Computed values

Within PBEsol, the magnesium zinc indium oxide MgZn₂In₂O₆ in R3m is found to have a hole mass (harmonic mean over directions) of 1.171 m_e.
Within PBEsol, In2AlGaAs4 in P3m1 (at 6 GPa) is found to have a mean electron mass of 0.05 m_e.
B₂AsSb in P3m1 was studied in r²SCAN, where its calculated band gap equals 0.73 eV.
the manganese vanadium chromium oxide Mn₂V₂CrO₈ in Cmce was studied in PBE+U, where its net moment equals 0.46 μB/atom.
Within MACE-MPA-0 (machine-learned potential), the titanium tungsten nickel silicide Ti₂WNiSi₄ in Pm is found to have a bulk modulus of 180 GPa.
the indium gallium phosphide In₅GaP₆ in P3m1 was studied in PET-OMat-S+D3(BJ) (machine-learned potential), where its energy of formation equals -0.21 eV/atom.
W₄SSe₇ in P3m1 (+2.4% equibiaxial strain in (0001), other strain components zero) was studied in LDA, where its calculated smallest direct gap equals 0.776 eV.
Within PBE, Hf₄S₅SeTe₂ in P3m1 is found to have a calculated band gap of 0.00 eV.
Within PBEsol, TiTa₃Co₈ intermetallic in P4̄m2 ((001) in-plane biaxial strain of -1%) is found to have a density of states within about 0.4 eV of the Fermi level of 1.382 states/eV per atom, a spin polarisation near the Fermi level of -9.57 %, a largest spin moment on one atom of 0.297 μB and a mean in-plane stress, positive in tension of -4.427 GPa.
Within PBE, the niobium tantalum silicide NbTa₃Si₄ in Pmmm is found to have an energy of formation of -0.26 eV/atom.
Within LDA, CsRbCl2 in P-3m1 (+3% biaxial strain in the (0001) plane, other dimensions held) is found to have a calculated band gap of 4.65 eV.
the vanadium chromium silicide VCrSi₂ in P2₁ was studied in PBEsol, where its mean distance from the V site to its 13 nearest neighbours equals 2.644 Å.
Within PBEsol, Sn₅Ga₃ intermetallic in C2/m (in the In₅Ga₃ lattice) is found to have a density of states at the Fermi level of 0.486 states/eV per atom.
calcium metaantimonate (CaSb₂O₆) in P3̄1m (in the PbSb₂O₆ lattice) was studied in r²SCAN (remark: without LO-TO splitting), where its top optical phonon equals 631 cm-1.
Within r²SCAN, Pb2BiTaO6 in Amm2 (+2.25% shear strain between [001] and [100]) is found to have a mean electron mass of 0.57 m_e.
In5Ga3Se5S3 in Pm (+3% biaxial strain in the (001) plane) was studied in r²SCAN+D3(BJ), where its longest distance from Ga to its first shell of neighbours equals 2.629 Å and its strain normal to the (001) plane equals -2.262 %.
the tantalum tungsten silicide TaW₃Si₈ in Immm was studied in SCAN (remark: doubtful: the average over energy may be far from the value at the Fermi level itself, and can even change the other way), where its density of states within about 0.4 eV of the Fermi level equals 0.221 states/eV per atom.
scheelite-type lead tungsten oxide was studied in r²SCAN, where its calculated smallest direct gap equals 3.685 eV. Experiment gives PbWO4 (I41/a) a band gap of 3.9 eV (scheelite).
Within PBE0@PBE, GeSiO₄ in P3̄m1 is found to have a calculated band gap of 6.40 eV.
Within LDA, Ta₂S₃Se in P3m1 is found to have a volume of 18.5 Å³/atom.
CdMgCa₂N₂I₂ in Cmm2 was studied in PET-OMat-S (machine-learned potential), where its volume equals 26.7 Å³/atom.
Within SevenNet-l3i5 (machine-learned potential), In₂GeSiO₇ in Cm is found to have an energy of formation of -1.94 eV/atom.
the tungsten chromium phosphide W₃CrP₈ in Cm was studied in PBE, where its lattice constant a equals 8.460 Å, its lattice constant b equals 3.149 Å, its lattice constant c equals 12.97 Å and its β of the conventional cell equals 95.20 °.
Within PBE, scandium orthotantalate (ScTaO₄) in P4̄m2 (remark: doubtful) is found to have a mean electron mass of 0.68 m_e.